{"formula": "bare Ru(0001)", "case": "reaction TiCl4 → TiCl3* + Cl* (dissociative adsorption), 1.01 nm² cell", "xc": "rev-vdW-DF2//r²SCAN+rVV10", "remark": "not checked against measurements", "adsorption energy before reaction (negative if bound) [eV]": -2.96}
{"formula": "α-cristobalite SiO2(101) with 4.9 Q³ silanols/nm²", "case": "F atom (in a molecule with no bond to the surface; bonded to C; one of 6 alike) of intact adsorbed hexafluoroacetylacetone (enol), coverage 0.61 per nm²", "xc": "r²SCAN ΔSCF on r²SCAN+rVV10 geometries", "remark": "not checked against measurements", "core-level F 1s binding-energy shift (relative to F bonded to C in gaseous Hhfac, 1.35 Å from its heavy neighbour) [eV]": 0.08, "initial-state part of the F 1s shift (relative to F bonded to C in gaseous Hhfac, 1.35 Å from its heavy neighbour) [eV]": 0.59, "final-state (screening) part of the F 1s shift (relative to F bonded to C in gaseous Hhfac, 1.35 Å from its heavy neighbour) [eV]": -0.51}
{"formula": "m-HfO2", "case": "C incorporated on the O sublattice neighboring C incorporated on the O sublattice, charge -1, spin 1/2, on the O site with 4 Hf at a mean 2.20 Å and the O site with 3 Hf at a mean 2.08 Å, about C1 symmetry, nucleus: Hf with 5 O at 2.03 to 2.21 Å and 2 C at 2.14 to 2.17 Å, 2.14 Å from the atom with the most spin", "xc": "hybrid DFT (HSE06)", "remark": "hardly checked against measurements for such a metal; the orbital term is left out, and may be large; the isotropic part lacks core polarization", "isotropic ¹⁷⁷Hf hyperfine coupling a [MHz]": -7.53, "axial ¹⁷⁷Hf hyperfine coupling b (A∥ = a + 2b) [MHz]": 1.26}
{"formula": "ionizing collision of an electron with a free AsHBr molecule producing AsBr + H⁺ + 2e", "xc": "r²SCAN-D4//ωB97X-D3(BJ)", "remark": "not checked against measurements", "thermochemical threshold energy at 0 K [eV]": 16.34}
{"formula": "gas-phase dissociation Se(NMe2)⁻ → Se⁻ + NMe2", "xc": "ωB97M-V//ωB97X-D3(BJ)", "remark": "not checked against measurements", "dissociation energy at 0 K [eV]": 1.87}
{"formula": "He + Ir system (two neutral atoms in free space)", "case": "lowest electronic state found, relative to the separate atoms", "xc": "scalar-relativistic ωB97M-V", "remark": "not checked against measurements; lacks spin-orbit coupling, which matters here", "interaction energy (0.6 Å apart) [eV]": 141.1, "interaction energy (0.7 Å apart) [eV]": 81.15, "interaction energy (0.8 Å apart) [eV]": 47.73, "interaction energy (0.9 Å apart) [eV]": 28.21, "interaction energy (1 Å apart) [eV]": 16.54, "interaction energy (1.1 Å apart) [eV]": 9.575}
{"formula": "diamond cubic Si", "sg": "Fd-3m", "case": "interstitial W, charge +1, spin 1/2, about C3v symmetry, nucleus: Si with 4 Si at 2.35 to 2.37 Å, 5.93 Å from the atom with the most spin, mean of 3 alike", "xc": "PBEsol on HSE06 geometries", "remark": "sensitive to the k-mesh; the isotropic part lacks core polarization", "isotropic ²⁹Si hyperfine coupling a [MHz]": -5.50, "axial ²⁹Si hyperfine coupling b (A∥ = a + 2b) [MHz]": -1.18}
{"formula": "3C-SiC", "sg": "#216", "case": "Ru incorporated on the Si sublattice", "xc": "hybrid DFT (HSE06)", "zero phonon line (electron capture at charge +1) [eV]": 1.42, "relaxation energy (electron capture at charge +1) [eV]": 0.24, "mean phonon energy (electron capture at charge +1) [meV]": 91, "lower bound on the Huang Rhys factor (electron capture at charge +1)": 2.7, "classical barrier to nonradiative capture (electron capture at charge +1) [eV]": 1.41, "emission peak if radiative (electron capture at charge +1) [eV]": 1.17}
{"formula": "gas-phase ion-pair formation e⁻ + InMe2(AsH3) → InMe(AsH3)⁺ + CH3⁻ + e⁻", "xc": "ωB97M-V//ωB97X-D3(BJ)", "remark": "not checked against measurements", "thermochemical threshold energy at 0 K [eV]": 8.04}
{"formula": "gas-phase reaction Ir(C2H4)2Cp → Ir(C2H4)Cp + C2H4", "xc": "RPBE//PBE0-D3(BJ)", "remark": "not checked against measurements", "reaction enthalpy at 298 K [kJ/mol]": 148.3}
{"formula": "AlFe", "sg": "#221", "case": "anti-phase boundary on the (110) plane, with a shift of 1/2[1-11]", "xc": "DFT (r2SCAN)", "remark": "rough", "expansion normal to the fault [Å]": 0.12}
{"formula": "a-In–Ga–Zn–O with cation ratio In:Ga:Zn = 3:1:2", "case": "Zn atom (bonded to 3 O and 1 H; to 4 O without the defect; 1.79 Å from the defect) at an O vacancy holding one H (charge -1; as H on metal; the missing O was bonded to 1 In, 1 Ga and 2 Zn; nearest metals Zn at 1.9 Å, Ga at 1.9 Å, Zn at 2.4 Å, In at 3.2 Å and Ga at 3.4 Å)", "xc": "DFT (r2SCAN)", "remark": "such values missed their lab check; a learned potential made the glass; it may ionize in a larger cell; metals trap two of the electrons, and in HSE06 such forms are almost never as stable as charge +1", "quadrupole coupling C_Q of ⁶⁷Zn [MHz]": -17.5, "field-gradient asymmetry η": 0.54}